PBE+D4 predicts that the (11-20) surface of CdZnO2 in P3m1 (5.2 Å film) (remark: doubtful: it includes the strain energy of another functional's geometry) has a specific surface energy of 0.9 J/m^2.
DFT-r2SCAN predicts that a substitutional vanadium impurity at the W site in a sheet of tungsten disulfide (1 in 12) (remark: doubtful) has a net spin magnetic moment per cell of 1 μB.